First-principles data

Within r2SCAN, YNi4Au (space group #216) is found to have a real part of the relative permittivity at 633 nm of -11 and an imaginary relative permittivity (2nk) at 633 nm of 25.

simple cubic Sb was studied in r2SCAN+rVV10, where its real part of the relative permittivity at 633 nm equals -41 and its imaginary relative permittivity (2nk) at 633 nm equals 9.5.

Pt4CuZn5 (space group #123) was studied in r2SCAN, where its real part of the relative permittivity at 633 nm equals -9.8 and its imaginary relative permittivity (2nk) at 633 nm equals 14.

Mg2RhTe (space group #63) was studied in r2SCAN, where its real part of the relative permittivity at 633 nm equals 5.2 and its imaginary relative permittivity (2nk) at 633 nm equals 9.3.

Y3Pd3Al2 (space group P63/mcm) was studied in r2SCAN, where its real part of the relative permittivity at 633 nm equals -4.2 and its imaginary relative permittivity (2nk) at 633 nm equals 18.

TbScGe (space group #139) was studied in r2SCAN, where its real part of the relative permittivity at 633 nm equals 7.0 and its imaginary relative permittivity (2nk) at 633 nm equals 21.

Within r2SCAN+rVV10, K8CaSe6 (space group I-42m) is found to have a real part of the relative permittivity at 633 nm of 2.7 and an imaginary relative permittivity (2nk) at 633 nm of 0.09.

In11Sn (space group #191) was studied in r2SCAN, where its real part of the relative permittivity at 633 nm equals -43 and its imaginary relative permittivity (2nk) at 633 nm equals 16.

Within r2SCAN, Zr8C5N3 (space group #166) is found to have a real part of the relative permittivity at 633 nm of 2.7 and an imaginary relative permittivity (2nk) at 633 nm of 4.3.

La2AgAl3 (space group #194) was studied in r2SCAN, where its real part of the relative permittivity at 633 nm equals -3.0 and its imaginary relative permittivity (2nk) at 633 nm equals 28.

Hf3Zr3In2 (space group Pmmm) was studied in r2SCAN, where its real part of the relative permittivity at 633 nm equals -5.7 and its imaginary relative permittivity (2nk) at 633 nm equals 22.

Sr2PdCu3As4 (space group #115) was studied in r2SCAN, where its real part of the relative permittivity at 633 nm equals -2.6 and its imaginary relative permittivity (2nk) at 633 nm equals 5.5.